DFT results

According to EAM (force field), Fe3Co3PtNi5 intermetallic [Pm] has a volume of 11.3 Å³/atom. According to PET-OMat-S (machine-learned potential), ordered W0.125Mo0.875N [P-6m2] has a volume of 10.1 Å³/atom.